DFT results

trigonal ZnMg2O3 (P-3m1, #164), -1.2% strain applied along the [0001] axis by RPBE+D4 => static εr 15
BiSb3Se4Te2 (Pm), +3% biaxial strain in the (001) plane by PBE+D3(BJ) => atomic volume 29 Å³ per atom